First-principles data

compound  space group  system  functional  result
Co9AgSn2  P-3m1  -  GGA-PBEsol  theoretical density 9.759 g/cm³; mean nearest-neighbor separation 2.489 Å; lattice constant a 4.119 Å; c lattice constant 10.14 Å; average distance from the Ag site to its 14 nearest neighbors 2.667 Å
CsGeO6Cl  No. 149  uniaxial strain ε = -0.8% along [11-20]  HSE06 hybrid DFT  calculated Eg 4.2 eV